Relaxed structures from a DFT study of interstitial H at the threading edge (a-type) dislocation in GaN (P63mc)

They can include metastable forms and reference structures, such as a clean host or a free molecule. Learned potentials proposed many of the starting structures, and made any amorphous part.

The defect in the dipole's cell (Ga340HN340, charge +1), relaxed in r2SCAN:
681
Lattice="27.1075 0 -0.0001 1.6682 27.6389 -0.0003 0 0 10.3674" pbc="T T T"
Ga 19.437 0.194 0.004
Ga 22.796 0.192 0.001
Ga 16.033 0.361 0.004
Ga 26.211 0.362 0.001
Ga 2.515 0.549 0
Ga 12.646 0.548 0.001
Ga 5.91 0.706 0
Ga 9.266 0.708 0
Ga 21.183 13.918 0
Ga 24.231 13.951 0
Ga 18.167 14.065 -0.001
Ga 22.715 16.626 0.002
Ga 19.712 16.76 0.005
Ga 16.761 17.05 0.001
Ga 13.767 17.248 -0.001
Ga 18.431 19.788 0.017
Ga 15.408 19.979 0.005
Ga 2.958 20.054 -0.001
Ga 12.325 20.113 0.001
Ga 17.31 22.644 0.008
Ga 14.075 22.807 0.001
Ga 22.785 25.038 0.016
Ga 19.268 25.256 0.014
Ga 26.279 25.262 0.004
Ga 15.893 25.424 0.003
Ga 2.58 25.455 0
Ga 5.934 25.597 -0.001
Ga 9.246 25.643 -0.001
Ga 12.552 25.581 0
Ga 20.418 22.564 0.126
Ga 21.29 19.261 0.15
N 21.16 8.385 1.946
N 24.295 8.409 1.945
N 18.034 8.451 1.945
N 27.407 8.528 1.943
N 14.944 8.598 1.943
N 3.336 8.747 1.935
N 11.931 8.816 1.931
N 6.162 9.155 1.887
N 9.117 9.201 1.881
N 19.646 11.201 1.939
N 22.708 11.168 1.938
N 16.615 11.35 1.939
N 25.762 11.257 1.937
N 1.657 11.469 1.935
N 13.625 11.56 1.935
N 4.588 11.783 1.92
N 10.691 11.837 1.917
N 7.634 11.931 1.913
N 21.187 13.942 1.932
N 24.218 13.975 1.931
N 18.185 14.095 1.936
N 27.204 14.193 1.934
N 15.206 14.318 1.938
N 3.06 14.47 1.931
N 12.229 14.537 1.931
N 6.099 14.635 1.928
N 9.181 14.655 1.928
N 22.708 16.663 1.921
N 19.732 16.815 1.932
N 25.665 16.895 1.931
N 16.776 17.076 1.941
N 1.52 17.182 1.937
N 13.778 17.27 1.939
N 4.559 17.354 1.936
N 7.642 17.422 1.936
N 10.729 17.393 1.937
N 24.097 19.535 1.906
N 18.419 19.817 1.944
N 27.009 19.886 1.938
N 15.403 19.996 1.944
N 2.958 20.063 1.941
N 12.323 20.122 1.944
N 6.07 20.159 1.942
N 9.203 20.179 1.943
N 24.941 22.484 1.945
N 28.228 22.693 1.95
N 19.439 0.161 1.972
N 22.79 0.156 1.971
N 16.038 0.328 1.967
N 26.205 0.321 1.964
N 2.51 0.512 1.963
N 12.649 0.516 1.965
N 5.907 0.682 1.968
N 9.265 0.687 1.969
N 17.812 2.932 1.963
N 21.126 2.877 1.961
N 24.445 2.916 1.962
N 0.715 3.06 1.961
N 14.449 3.087 1.962
N 4.133 3.258 1.965
N 11.047 3.285 1.966
N 7.594 3.463 1.979
N 19.515 5.632 1.955
N 22.767 5.619 1.955
N 16.251 5.724 1.956
N 26.04 5.686 1.956
N 2.26 5.842 1.959
N 12.936 5.894 1.959
N 5.679 6.115 1.97
N 9.524 6.168 1.969
N 21.314 19.553 1.952
N 20.557 22.455 1.962
N 17.319 22.627 1.96
N 4.373 22.835 1.951
N 14.072 22.798 1.955
N 7.612 22.906 1.952
N 10.841 22.893 1.953
N 22.779 24.995 1.991
N 19.282 25.217 1.976
N 26.271 25.218 1.97
N 2.575 25.421 1.96
N 15.896 25.396 1.964
N 5.93 25.573 1.96
N 9.244 25.624 1.961
N 12.553 25.561 1.962
Ga 19.459 2.022 2.592
Ga 22.788 2.018 2.591
Ga 16.094 2.169 2.592
Ga 26.165 2.161 2.592
Ga 2.464 2.349 2.594
Ga 12.707 2.358 2.594
Ga 5.894 2.538 2.597
Ga 9.292 2.546 2.596
Ga 21.137 4.724 2.59
Ga 17.861 4.779 2.589
Ga 24.416 4.762 2.589
Ga 0.633 4.895 2.59
Ga 14.55 4.924 2.589
Ga 4.025 5.09 2.596
Ga 11.167 5.124 2.593
Ga 7.585 5.325 2.632
Ga 19.576 7.474 2.591
Ga 22.735 7.459 2.591
Ga 25.892 7.523 2.591
Ga 16.436 7.563 2.59
Ga 1.907 7.663 2.592
Ga 13.342 7.715 2.59
Ga 4.934 7.876 2.592
Ga 10.342 7.923 2.588
Ga 21.167 10.217 2.591
Ga 24.261 10.241 2.591
Ga 18.086 10.287 2.591
Ga 15.049 10.439 2.589
Ga 27.329 10.362 2.59
Ga 3.23 10.583 2.586
Ga 12.058 10.653 2.583
Ga 6.147 10.948 2.584
Ga 9.143 10.984 2.582
Ga 19.645 13.023 2.59
Ga 22.711 12.986 2.589
Ga 25.77 13.078 2.589
Ga 16.628 13.185 2.588
Ga 1.662 13.302 2.586
Ga 13.647 13.4 2.585
Ga 4.624 13.593 2.586
Ga 10.676 13.643 2.586
Ga 7.646 13.726 2.585
Ga 21.178 15.746 2.587
Ga 24.245 15.777 2.587
Ga 18.177 15.922 2.585
Ga 27.233 16.016 2.586
Ga 15.213 16.159 2.588
Ga 3.091 16.293 2.587
Ga 6.119 16.449 2.588
Ga 12.22 16.361 2.588
Ga 9.179 16.47 2.588
Ga 22.678 18.448 2.576
Ga 19.79 18.652 2.578
Ga 25.661 18.699 2.587
Ga 16.849 18.918 2.593
Ga 1.492 19.012 2.588
Ga 13.825 19.102 2.59
Ga 4.543 19.179 2.588
Ga 7.643 19.247 2.588
Ga 10.748 19.219 2.589
Ga 23.672 21.227 2.555
Ga 18.912 21.613 2.565
Ga 26.706 21.693 2.579
Ga 15.641 21.82 2.581
Ga 2.799 21.885 2.584
Ga 6.014 21.987 2.586
Ga 9.223 22.009 2.587
Ga 12.428 21.951 2.587
Ga 20.948 24.211 2.588
Ga 24.601 24.305 2.596
Ga 17.531 24.456 2.585
Ga 28.041 24.516 2.589
Ga 14.18 24.632 2.588
Ga 4.293 24.666 2.588
Ga 7.599 24.741 2.589
Ga 10.882 24.729 2.589
Ga 22.775 26.895 2.593
Ga 19.362 27.052 2.59
Ga 26.207 27.064 2.59
Ga 15.967 27.235 2.591
Ga 2.517 27.255 2.591
Ga 5.91 27.414 2.591
Ga 12.591 27.406 2.591
Ga 9.254 27.471 2.591
Ga 7.653 8.444 2.712
N 21.138 4.737 4.548
N 17.865 4.792 4.548
N 24.415 4.779 4.547
N 0.627 4.919 4.548
N 14.558 4.941 4.548
N 19.579 7.473 4.538
N 22.734 7.461 4.538
N 25.885 7.524 4.535
N 16.447 7.557 4.535
N 1.89 7.657 4.53
N 13.365 7.701 4.528
N 4.904 7.853 4.52
N 10.382 7.894 4.516
N 7.659 8.15 4.506
N 21.168 10.21 4.533
N 24.265 10.234 4.532
N 18.082 10.273 4.532
N 27.336 10.349 4.529
N 15.044 10.418 4.529
N 3.241 10.565 4.524
N 12.052 10.632 4.522
N 6.165 10.903 4.502
N 9.132 10.943 4.498
N 19.637 13.008 4.527
N 22.715 12.977 4.527
N 25.784 13.066 4.526
N 16.611 13.159 4.528
N 1.68 13.285 4.526
N 13.631 13.378 4.527
N 4.642 13.569 4.518
N 10.662 13.62 4.517
N 7.649 13.705 4.513
N 21.176 15.729 4.52
N 24.259 15.766 4.518
N 18.15 15.885 4.522
N 27.243 16.005 4.524
N 15.2 16.136 4.531
N 3.103 16.275 4.526
N 12.208 16.342 4.528
N 6.125 16.435 4.524
N 9.175 16.456 4.525
N 22.705 18.423 4.494
N 19.724 18.571 4.501
N 25.637 18.706 4.518
N 16.845 18.896 4.536
N 1.483 18.998 4.532
N 13.822 19.086 4.536
N 4.54 19.17 4.533
N 7.641 19.24 4.533
N 10.745 19.21 4.534
N 23.632 21.302 4.478
N 18.856 21.599 4.536
N 26.673 21.696 4.542
N 15.636 21.816 4.546
N 2.787 21.888 4.543
N 6.009 21.992 4.543
N 9.222 22.013 4.543
N 12.429 21.953 4.545
N 19.46 2.04 4.557
N 22.79 2.038 4.556
N 16.096 2.195 4.554
N 26.165 2.193 4.553
N 2.463 2.381 4.556
N 12.708 2.386 4.557
N 5.895 2.561 4.566
N 9.291 2.566 4.566
N 4.021 5.118 4.557
N 11.174 5.147 4.557
N 7.589 5.334 4.59
N 20.967 24.255 4.561
N 24.602 24.316 4.569
N 17.535 24.476 4.56
N 28.032 24.534 4.555
N 14.183 24.648 4.554
N 4.287 24.685 4.551
N 10.883 24.743 4.551
N 7.598 24.756 4.55
N 22.778 26.91 4.569
N 19.367 27.085 4.558
N 26.207 27.098 4.556
N 2.516 27.286 4.554
N 15.968 27.262 4.557
N 5.91 27.439 4.556
N 12.59 27.428 4.557
N 9.254 27.491 4.557
H 22.739 21.602 4.868
Ga 19.437 0.196 5.188
Ga 22.796 0.194 5.186
Ga 16.03 0.366 5.188
Ga 26.213 0.365 5.185
Ga 2.516 0.549 5.184
Ga 12.645 0.549 5.185
Ga 5.91 0.706 5.183
Ga 9.265 0.709 5.183
Ga 21.126 2.901 5.182
Ga 24.448 2.946 5.181
Ga 17.81 2.958 5.182
Ga 0.717 3.096 5.181
Ga 14.448 3.117 5.181
Ga 4.136 3.294 5.181
Ga 11.046 3.319 5.18
Ga 7.595 3.474 5.182
Ga 19.516 5.642 5.179
Ga 22.766 5.63 5.179
Ga 16.254 5.734 5.176
Ga 26.038 5.7 5.177
Ga 2.256 5.857 5.172
Ga 12.942 5.904 5.17
Ga 5.683 6.14 5.168
Ga 9.519 6.2 5.165
Ga 18.034 8.441 5.18
Ga 21.16 8.38 5.181
Ga 24.294 8.404 5.18
Ga 27.405 8.517 5.18
Ga 14.949 8.581 5.179
Ga 3.332 8.727 5.179
Ga 11.941 8.792 5.176
Ga 6.199 9.099 5.158
Ga 9.092 9.146 5.153
Ga 19.639 11.183 5.182
Ga 22.71 11.152 5.183
Ga 25.772 11.239 5.182
Ga 16.603 11.325 5.18
Ga 1.671 11.446 5.178
Ga 13.615 11.534 5.176
Ga 4.614 11.753 5.172
Ga 10.674 11.807 5.171
Ga 7.639 11.905 5.17
Ga 21.182 13.916 5.185
Ga 24.23 13.951 5.184
Ga 18.163 14.058 5.183
Ga 27.225 14.169 5.18
Ga 15.187 14.29 5.179
Ga 3.085 14.444 5.178
Ga 12.211 14.513 5.178
Ga 6.112 14.616 5.176
Ga 9.177 14.637 5.176
Ga 22.714 16.618 5.189
Ga 19.695 16.74 5.191
Ga 25.682 16.872 5.182
Ga 16.755 17.048 5.184
Ga 1.541 17.157 5.182
Ga 13.764 17.247 5.183
Ga 4.572 17.338 5.181
Ga 7.645 17.411 5.18
Ga 10.722 17.378 5.181
Ga 24.073 19.514 5.195
Ga 18.416 19.784 5.202
Ga 27.011 19.866 5.188
Ga 15.399 19.979 5.189
Ga 2.959 20.052 5.184
Ga 12.321 20.114 5.184
Ga 6.072 20.155 5.182
Ga 9.203 20.175 5.182
Ga 25.012 22.523 5.183
Ga 17.281 22.645 5.194
Ga 28.237 22.707 5.178
Ga 4.376 22.848 5.181
Ga 14.066 22.808 5.185
Ga 7.613 22.916 5.182
Ga 10.841 22.902 5.182
Ga 22.78 25.048 5.208
Ga 19.255 25.274 5.204
Ga 26.286 25.275 5.19
Ga 15.888 25.427 5.187
Ga 2.581 25.456 5.185
Ga 5.934 25.597 5.183
Ga 9.245 25.643 5.183
Ga 12.55 25.582 5.184
Ga 20.296 22.614 5.312
Ga 21.242 19.173 5.352
N 26.205 0.321 7.148
N 2.51 0.512 7.147
N 12.649 0.516 7.149
N 17.812 2.932 7.146
N 21.126 2.877 7.145
N 24.444 2.916 7.145
N 0.715 3.06 7.145
N 14.449 3.087 7.145
N 4.133 3.258 7.149
N 11.047 3.285 7.149
N 19.516 5.632 7.139
N 22.767 5.619 7.138
N 16.251 5.724 7.14
N 26.04 5.686 7.14
N 2.26 5.842 7.143
N 12.936 5.894 7.143
N 21.16 8.385 7.13
N 24.295 8.41 7.129
N 18.034 8.451 7.129
N 27.407 8.528 7.127
N 14.944 8.598 7.126
N 3.336 8.747 7.118
N 11.931 8.816 7.114
N 6.161 9.155 7.071
N 9.117 9.201 7.064
N 19.646 11.202 7.123
N 22.708 11.168 7.122
N 16.615 11.349 7.123
N 25.761 11.258 7.121
N 1.657 11.469 7.119
N 13.625 11.559 7.118
N 4.588 11.783 7.103
N 10.691 11.837 7.101
N 7.634 11.931 7.096
N 21.188 13.945 7.115
N 24.217 13.977 7.115
N 18.183 14.093 7.12
N 27.203 14.194 7.118
N 15.206 14.317 7.121
N 3.06 14.47 7.115
N 12.228 14.537 7.115
N 6.099 14.635 7.112
N 9.181 14.655 7.111
N 22.708 16.672 7.104
N 19.727 16.811 7.118
N 25.664 16.897 7.112
N 16.774 17.074 7.125
N 1.52 17.182 7.121
N 13.777 17.269 7.123
N 4.558 17.354 7.12
N 7.642 17.422 7.12
N 10.729 17.392 7.121
N 21.297 19.532 7.123
N 24.093 19.558 7.095
N 18.414 19.814 7.13
N 27.009 19.886 7.124
N 15.4 19.996 7.129
N 2.957 20.063 7.125
N 12.322 20.122 7.128
N 6.07 20.159 7.126
N 9.202 20.179 7.127
N 20.513 22.471 7.12
N 24.952 22.479 7.127
N 17.312 22.625 7.146
N 28.233 22.694 7.131
N 4.374 22.835 7.134
N 14.069 22.798 7.139
N 7.612 22.906 7.136
N 10.84 22.893 7.137
N 2.576 25.422 7.144
N 15.895 25.397 7.148
N 5.93 25.573 7.143
N 9.244 25.625 7.145
N 12.553 25.561 7.145
N 19.439 0.161 7.156
N 22.79 0.155 7.155
N 16.038 0.329 7.151
N 5.907 0.682 7.151
N 9.265 0.687 7.152
N 7.594 3.463 7.163
N 5.679 6.115 7.154
N 9.524 6.168 7.153
N 22.778 24.993 7.175
N 19.281 25.221 7.162
N 26.273 25.219 7.152
Ga 19.46 2.023 7.776
Ga 22.788 2.018 7.775
Ga 16.094 2.17 7.776
Ga 26.165 2.162 7.776
Ga 2.464 2.349 7.778
Ga 12.706 2.359 7.777
Ga 5.894 2.538 7.781
Ga 9.292 2.546 7.78
Ga 21.137 4.724 7.774
Ga 17.861 4.779 7.773
Ga 24.416 4.762 7.773
Ga 0.633 4.895 7.774
Ga 14.55 4.924 7.773
Ga 4.025 5.09 7.779
Ga 11.167 5.124 7.777
Ga 7.585 5.325 7.816
Ga 19.576 7.474 7.774
Ga 22.735 7.459 7.774
Ga 25.892 7.523 7.774
Ga 16.436 7.563 7.774
Ga 1.906 7.663 7.775
Ga 13.342 7.715 7.774
Ga 4.934 7.876 7.775
Ga 10.342 7.923 7.772
Ga 21.168 10.217 7.775
Ga 24.261 10.241 7.775
Ga 18.086 10.287 7.775
Ga 15.048 10.439 7.773
Ga 27.329 10.362 7.774
Ga 3.23 10.583 7.77
Ga 12.058 10.653 7.767
Ga 6.147 10.948 7.768
Ga 9.143 10.984 7.765
Ga 19.646 13.024 7.774
Ga 22.711 12.987 7.773
Ga 25.769 13.08 7.773
Ga 16.627 13.184 7.772
Ga 1.662 13.303 7.77
Ga 13.646 13.4 7.769
Ga 4.624 13.593 7.77
Ga 10.676 13.643 7.769
Ga 7.646 13.726 7.769
Ga 21.18 15.749 7.772
Ga 24.243 15.781 7.773
Ga 18.175 15.919 7.773
Ga 27.231 16.017 7.772
Ga 15.212 16.158 7.772
Ga 3.09 16.292 7.772
Ga 6.119 16.449 7.772
Ga 12.219 16.36 7.772
Ga 9.179 16.47 7.771
Ga 22.676 18.461 7.771
Ga 19.78 18.647 7.776
Ga 25.657 18.699 7.778
Ga 16.844 18.916 7.777
Ga 1.492 19.011 7.775
Ga 13.823 19.101 7.774
Ga 4.543 19.179 7.773
Ga 7.642 19.247 7.772
Ga 10.747 19.219 7.773
Ga 18.905 21.608 7.761
Ga 26.718 21.694 7.78
Ga 15.637 21.82 7.77
Ga 2.802 21.885 7.771
Ga 6.015 21.987 7.77
Ga 9.223 22.009 7.771
Ga 12.426 21.951 7.771
Ga 20.95 24.205 7.778
Ga 24.603 24.302 7.785
Ga 17.529 24.455 7.77
Ga 28.043 24.516 7.774
Ga 14.18 24.632 7.773
Ga 4.293 24.666 7.772
Ga 7.599 24.741 7.772
Ga 10.882 24.729 7.773
Ga 22.775 26.894 7.78
Ga 19.362 27.054 7.778
Ga 26.207 27.064 7.777
Ga 15.967 27.235 7.776
Ga 2.518 27.255 7.776
Ga 5.91 27.414 7.775
Ga 12.591 27.406 7.775
Ga 9.254 27.471 7.775
Ga 7.653 8.444 7.896
Ga 23.753 21.222 7.908
N 19.46 2.039 9.741
N 22.79 2.037 9.74
N 16.097 2.192 9.738
N 26.165 2.191 9.737
N 2.463 2.381 9.74
N 12.708 2.385 9.741
N 5.895 2.56 9.749
N 9.292 2.566 9.75
N 21.138 4.736 9.732
N 17.865 4.792 9.732
N 24.415 4.778 9.731
N 0.627 4.918 9.732
N 14.559 4.941 9.732
N 4.021 5.118 9.741
N 11.174 5.147 9.74
N 19.579 7.473 9.721
N 22.734 7.461 9.721
N 25.885 7.524 9.719
N 16.447 7.557 9.719
N 1.89 7.657 9.713
N 13.366 7.701 9.712
N 4.904 7.853 9.704
N 10.382 7.894 9.699
N 7.659 8.15 9.69
N 21.167 10.21 9.716
N 24.265 10.234 9.716
N 18.083 10.274 9.716
N 27.337 10.349 9.713
N 15.045 10.42 9.713
N 3.241 10.565 9.708
N 12.053 10.632 9.706
N 6.165 10.903 9.685
N 9.132 10.943 9.681
N 19.638 13.009 9.711
N 22.716 12.976 9.711
N 25.785 13.065 9.71
N 16.615 13.163 9.712
N 1.68 13.284 9.71
N 13.633 13.378 9.711
N 4.642 13.569 9.702
N 10.663 13.62 9.701
N 7.649 13.706 9.696
N 21.179 15.728 9.703
N 24.26 15.764 9.703
N 18.162 15.896 9.709
N 27.243 16.003 9.709
N 15.205 16.138 9.715
N 3.103 16.275 9.71
N 12.21 16.343 9.711
N 6.125 16.435 9.708
N 9.176 16.456 9.708
N 22.714 18.414 9.679
N 19.759 18.595 9.7
N 25.64 18.697 9.703
N 16.857 18.898 9.72
N 1.483 18.999 9.717
N 13.827 19.088 9.72
N 4.54 19.171 9.717
N 7.642 19.241 9.717
N 10.748 19.21 9.718
N 23.54 21.301 9.743
N 18.899 21.603 9.733
N 26.669 21.703 9.735
N 15.651 21.817 9.733
N 2.786 21.89 9.728
N 6.01 21.992 9.727
N 9.224 22.013 9.727
N 12.434 21.953 9.729
N 20.973 24.252 9.748
N 17.539 24.476 9.742
N 28.033 24.535 9.739
N 14.186 24.647 9.737
N 4.288 24.685 9.735
N 10.884 24.743 9.735
N 7.598 24.756 9.734
N 19.369 27.078 9.745
N 26.208 27.094 9.742
N 2.516 27.286 9.738
N 15.97 27.26 9.741
N 5.911 27.439 9.74
N 12.591 27.427 9.741
N 9.255 27.49 9.741
N 7.59 5.334 9.774
N 24.602 24.318 9.751
N 22.779 26.909 9.754
Ga 9.52 6.2 10.348
Ga 6.199 9.099 10.342
Ga 9.093 9.146 10.337
Ga 24.069 19.564 10.348
Ga 24.919 22.486 10.347
Ga 21.126 2.9 10.365
Ga 24.448 2.945 10.364
Ga 17.81 2.957 10.365
Ga 0.717 3.095 10.365
Ga 14.449 3.115 10.364
Ga 4.136 3.294 10.365
Ga 11.047 3.319 10.363
Ga 7.595 3.474 10.366
Ga 19.516 5.642 10.362
Ga 22.766 5.63 10.362
Ga 16.255 5.734 10.359
Ga 26.038 5.7 10.36
Ga 2.256 5.857 10.356
Ga 12.943 5.904 10.353
Ga 5.683 6.14 10.352
Ga 18.034 8.442 10.364
Ga 21.159 8.38 10.364
Ga 24.294 8.403 10.364
Ga 27.406 8.516 10.364
Ga 14.949 8.582 10.363
Ga 3.332 8.727 10.362
Ga 11.942 8.793 10.359
Ga 19.64 11.184 10.366
Ga 22.71 11.152 10.366
Ga 25.772 11.239 10.365
Ga 16.605 11.327 10.364
Ga 1.671 11.446 10.361
Ga 13.616 11.535 10.36
Ga 4.614 11.753 10.356
Ga 10.674 11.807 10.355
Ga 7.639 11.905 10.353
Ga 27.225 14.168 10.363
Ga 15.189 14.292 10.363
Ga 3.085 14.444 10.361
Ga 12.212 14.513 10.362
Ga 6.112 14.616 10.36
Ga 9.177 14.638 10.36
Ga 25.679 16.875 10.365
Ga 1.539 17.158 10.364
Ga 4.571 17.338 10.364
Ga 7.646 17.411 10.363
Ga 10.724 17.378 10.365
Ga 27.003 19.87 10.364
Ga 6.072 20.155 10.366
Ga 9.204 20.175 10.366
Ga 28.227 22.706 10.361
Ga 4.375 22.848 10.365
Ga 7.614 22.916 10.365
Ga 10.844 22.901 10.366
